According to rev-vdW-DF2, imidazole adsorbed on bare Ru(0001) (intact molecule, surface coverage 0.99 nm^-2) has a shortest bond from adsorbate C to surface Ru of 2.17 Å.